Computed values

crystal & case & functional & remark & F 1s binding energy (referenced to the vacuum level of the adsorbate-free surface, calibrated to one measured line) [eV] \\
\hline
hydroxylated monoclinic HfO2(-111), with 2.3 terminal OH and 2.3 bridging OH per nm² & F atom (bonded to S; 2.6 Å above the adsorbate-free surface's top heavy atom) of intact adsorbed SF4, coverage 0.76 per nm² & PBEsol ΔSCF on r²SCAN+rVV10 geometries & its lab check passed, but had no case like this; partly dissociated, with a bond stretched by over 18%; at best metastable, as a reacted form is lower & 692.31 \\